GaIr2Ti (Fm-3m, no. 225), in the Ir2ZnGa lattice / r2SCAN / density of states N(E) averaged over approximately EF ± 0.2 eV: 1.216 states/eV per atom / average band velocity magnitude at EF: 1.972 10⁵ m/s